DFT results

| Crystal | Space group | Theory | Compression modulus [GPa] |
|---|---|---|---|
| Y3ScAg2 | P4/mmm | DFT-PBEsol | 62 |
| CsVSe2 | C2/c | DFT-PBEsol | 18 |